First-principles data

* substitutional Sn replacing one Si atom at a depth of 5.4 Å beneath the Si-terminated C49-TiSi₂(021) surface, lattice constants in the order a < c < b: BEEF-vdW on rescaled rev-vdW-DF2 geometries (remark: the same calculation in rev-vdW-DF2 missed its lab check on pure metals; the real surface would probably be partly covered by its own adatoms) substitutional defect formation energy with chemical potentials from solid α-Sn and solid Si 1.72 eV